crystal; symmetry; case; method; remark; result
RuIr2NiAl4; P4mm, #99; neutral ruthenium-on-iridium antisite defect (14-fold site), 32-atom simulation cell, with respect to the elemental phases; PET-OMat-S (machine-learned potential); -; defect formation energy 0.21 eV
Ag5In2Sn2; P-1; -; DFT (PBEsol); -; energy of formation 0.00 eV/atom
Ti2Pd2InGa; P-6m2; -; optB86b-vdW; -; density of states within about 0.4 eV of the Fermi level 0.763 states/eV per atom
CuAuO2(10-10) slab; P63/mmc, #194; t_film = 12.9 Å; HSE06 hybrid DFT; doubtful: it includes the strain energy of another functional's geometry; surface energy 0.46 J/m2
La2PdCuGe2; P-6m2; (11-20) surface, 8.6 Å film; r2SCAN meta-GGA; -; "mean distance to the nearest neighbour 2.656 Å; distance between the film's outermost nuclei 6.920 Å; shortest distance between two atoms 2.387 Å"
Cs2TeO2F4(010) slab; C2/m, #12; t_film = 9.4 Å; SevenNet-l3i5 (machine-learned potential); -; surface energy 0.17 J/m2
B3As2Sb; I-4m2, #119; -; PBEsol+D3(BJ); -; "calculated widest gap near the Fermi level 0.761 eV; calculated gap between filled and empty levels 0.761 eV"
ordered In0.25Ga0.75P0.25As0.75(010) slab; P1, #1; t_film = 4.0 Å; DFT-LDA; -; electron affinity 3.88 eV
LaIrAl2(001) slab; Cmcm, #63; t_film = 7.3 Å; r2SCAN meta-GGA; -; surface energy 1.41 J/m2
ScAlO3; P21/m; (010) surface, 6.5 Å film; r2SCAN meta-GGA; -; electron affinity 1.48 eV
Cs3H2F; I4/mmm, #139; -; HSEsol; -; calculated band gap 3.47 eV
MnCu3Te4; P-43m, #215; -; N12; -; "density of states within about 0.4 eV of the Fermi level 0.524 states/eV per atom; spin polarisation near the Fermi level 40.51 %; largest spin moment on one atom 2.623 μB; magnetocrystalline anisotropy (positive for an easy axis) 0.000 meV/atom; magnetocrystalline anisotropy per volume (positive for an easy axis) 0.000 MJ/m³; orbital moment of the most magnetic element 0.114 μB"
Y2Se3 (yttrium sesquiselenide); R-3c, #167; -; DFT (PBEsol); -; "elastic constant C33 85.59 GPa; elastic constant C44 25.69 GPa; Poisson's ratio (Hill average) 0.359; longitudinal speed of sound in a polycrystal 4.299 km/s; transverse speed of sound in a polycrystal 2.018 km/s; elastic Debye temperature 222.8 K"
orthorhombic magnesium silicon nitride; -; antimony substitutional on magnesium, 1 out of 8; DFT (PBEsol); -; "net spin moment of the cell 1 μB; largest spin moment on one atom 0.193 μB"
Ca6Zn5Ga; Cmmm; -; PET-OMat-S (machine-learned potential); -; "shear modulus (Hill average) 23.23 GPa; Young's modulus (Hill average) 56.17 GPa; Poisson's ratio (Hill average) 0.209; longitudinal speed of sound in a polycrystal 4.228 km/s; transverse speed of sound in a polycrystal 2.565 km/s; elastic Debye temperature 288.7 K"
ordered W0.75Mo0.25Se1.5Te0.5; Cm, #8; -; HSE06 hybrid DFT; -; "calculated widest gap near the Fermi level 1.130 eV; calculated gap between filled and empty levels 1.130 eV"